Computed values

- bare Ru(0001), reaction Ti(NMe2)3* → Ti(NMe2)2* + NMe2* (further dissociation; following Ti(NMe2)4 → Ti(NMe2)3* + NMe2*; the grafted Ti is bonded to three Ru of the surface), 1.01 nm² cell: r²SCAN+rVV10 TS bond length of the Ti–N bond that is cleaved 2.55 angstrom, lower limit of the transition-state imaginary frequency 129 1/cm